First-principles data

bare W(110), reaction Hf(NMe2)4 → C8H23HfN4* + H* (by C-H scission; Hf(NMe2)4 = tetrakis(dimethylamido)hafnium) at a full inhibitor layer of 2,2,6,6-tetramethyl-3,5-heptanedione (enol) (bound by Hthd → C11H19O2* + ½ H2; 1.3 per nm²), less one molecule per cell,, 1.48 nm² cell | r2SCAN+rVV10 | C–H distance between the reacting atoms in the transition state 1.49 Å | H–W distance between the reacting atoms in the transition state 1.82 Å | C–W distance between the reacting atoms in the transition state 2.42 Å
clean ruthenium (0001) surface, reaction Ru(tmm)(CO)3 → C7H5O3Ru* + H* (by C-H scission; Ru(tmm)(CO)3 = tricarbonyl(trimethylenemethane)ruthenium) at a full inhibitor layer of methanethiol (bound by MeSH → CH3S* + ½ H2; 6.3 per nm²), less one molecule per cell,, in-plane cell area 1.57 nm² | r2SCAN+rVV10 (remark: an unconfirmed saddle; the inhibitors move aside, over an unknown barrier) | C–H distance between the reacting atoms in the transition state 1.55 Å | H–Ru distance between the reacting atoms in the transition state 1.65 Å | C–Ru distance between the reacting atoms in the transition state 2.16 Å